DFT results

r2SCAN meta-GGA predicts that a (100)-oriented surface of L21 InAu2Tm (terminated by half a plane of Au over TmIn) has an outward displacement of the outermost Au atoms relative to the slab centre of -0.25 Å.
r2SCAN meta-GGA gives a (010)-oriented surface of orthorhombic Zn4Ca3Si4 (Immm) (terminated by Zn4Ca3Si4 over Zn4Ca3Si4) an outward displacement of the outermost Ca atoms relative to the slab centre of -0.14 Å and an outward displacement of the outermost Si atoms relative to the slab centre of 0.07 Å.
r2SCAN meta-GGA gives a (100)-oriented surface of monoclinic FeMnB2 (P21/m) (terminated by FeB over MnB) an outward displacement of the outermost Fe atoms relative to the slab centre of -0.08 Å and an outward displacement of the outermost B atoms relative to the slab centre of -0.12 Å.
r2SCAN meta-GGA predicts that a (10-10)-oriented surface of hexagonal SnDyLi (P63mc) (terminated by 2 Dy over Li2Sn2) has an outward displacement of the outermost Dy atoms relative to the slab centre of -0.50 Å.
r2SCAN meta-GGA gives a (01-12)-oriented surface of rhombohedral Cs3B12H12Br (R-3m) (terminated by half a plane of Cs over 2 H) an outward displacement of the outermost Cs atoms relative to the slab centre of -0.34 Å.
r2SCAN meta-GGA gives a (100)-oriented surface of monoclinic BaSnP2O8 (C2/m) (terminated by O over O) an outward displacement of the outermost O atoms relative to the slab centre of 0.10 Å.
r2SCAN meta-GGA gives the (20-1) surface of NbO2 (C2/m) (ending in O over Nb and O) an outward displacement of the outermost O atoms relative to the slab centre of -0.27 Å.
r2SCAN meta-GGA predicts that a (01-12)-oriented surface of rhombohedral Fe6ScGe4 (R-3m) (terminated by Ge over 2 Fe) has an outward displacement of the outermost Ge atoms relative to the slab centre of 0.00 Å.
r2SCAN meta-GGA predicts that the (100) surface of Mg2PN3 (Cmc21) (ending in Mg over N) has an outward displacement of the outermost Mg atoms relative to the slab centre of -0.11 Å.
r2SCAN meta-GGA gives a (010)-oriented surface of orthorhombic ordered Mg0.5Zn0.5S (Pmc21) (terminated by ZnS over MgS) an outward displacement of the outermost Zn atoms relative to the slab centre of -0.53 Å and an outward displacement of the outermost S atoms relative to the slab centre of 0.11 Å.
r2SCAN meta-GGA gives the (110) surface of Ta2O5 (Pbam) (ending in O over O and Ta) an outward displacement of the outermost O atoms relative to the slab centre of 0.22 Å.
r2SCAN meta-GGA gives a (20-1)-oriented surface of monoclinic Sn2Cu5S7 (C2) (terminated by half a plane of Cu over S) an outward displacement of the outermost Cu atoms relative to the slab centre of -0.76 Å.
r2SCAN+U gives the (010) surface of YMoO4 (C2/c) (ending in 2 O over Y) an outward displacement of the outermost O atoms relative to the slab centre of -0.01 Å.
r2SCAN meta-GGA predicts that a (010)-oriented surface of monoclinic In2Zn4Ca3 (C2/m) (terminated by In2Zn4Ca3 over In2Zn4Ca3) has an outward displacement of the outermost Ca atoms relative to the slab centre of -0.04 Å and an outward displacement of the outermost In atoms relative to the slab centre of 0.22 Å.
r2SCAN meta-GGA gives a (010)-oriented surface of orthorhombic MnCr2Mo3B4 (Amm2) (terminated by half a plane of Cr over Mo) an outward displacement of the outermost Cr atoms relative to the slab centre of 0.06 Å.
r2SCAN+rVV10 gives a (01-1)-oriented surface of triclinic C18H10Cl8CuF4N2S2 (P-1) (terminated by H over Cl) an outward displacement of the outermost H atoms relative to the slab centre of -0.06 Å.